| Crystal | Space group | Functional | Result |
|---|---|---|---|
| La$_{2}$Th$_{5}$O$_{13}$ | #160 | r2SCAN meta-GGA | electrons per atom (filled shells, Th 5f) 0.6; band centre from the valence band top (filled shells, Th 5f) -1.43 eV; electrons per atom (filled shells, O 2p) 4.7; band centre from the valence band top (filled shells, O 2p) -1.74 eV |
| CaLaNi$_{2}$Al$_{4}$ | #38 | r2SCAN meta-GGA | states at the Fermi level per eV per atom of its element (Ca 3d) 0.41; states at the Fermi level per eV per atom of its element (La 5d) 1.17; states at the Fermi level per eV per atom of its element (La 4f) 0.073; states at the Fermi level per eV per atom of its element (Ni 3d) 0.35; states at the Fermi level per eV per atom of its element (Al 3p) 0.45 |
| Li$_{2}$NpSnCl$_{8}$ | #2 | r2SCAN+U | mean Bader charge (Li) 0.91 e; mean Bader charge (Np) 2.36 e; mean Bader charge (Sn) 1.38 e; mean Bader charge (Cl) -0.69 e |
| ScB$_{9}$N | #166 | r2SCAN meta-GGA | electrons per atom (filled shells, Sc 3d) 1.6; band centre from the Fermi level (filled shells, Sc 3d) -3.61 eV; electrons per atom (filled shells, B 2p) 2.1; band centre from the Fermi level (filled shells, B 2p) -6.02 eV; electrons per atom (filled shells, N 2p) 4.0; band centre from the Fermi level (filled shells, N 2p) -6.82 eV |
| FePt$_{2}$Zn | #139 | r2SCAN meta-GGA | interband ε2 (3 eV) 19; interband ε2 (5 eV) 6.7 |
| Lu$_{2}$TiO$_{5}$ | #62 | r2SCAN meta-GGA | electron mass (along b) 0.89 m_e; electron mass (along a) 11 m_e |
| Nb(O$_{2}$)F$_{5}$ | #44 | r2SCAN+rVV10 | electron mass (along c) 2.2 m_e; electron mass (along b) 9.8 m_e; electron mass (along a) 12 m_e |
| Sc$_{2}$WMoC$_{3}$ | #8 | r2SCAN meta-GGA | interband ε2 (0.5 eV) 42; interband ε2 (0.75 eV) 45; interband ε2 (1 eV) 36; interband ε2 (1.25 eV) 25; interband ε2 (1.5 eV) 21; interband ε2 (2 eV) 14 |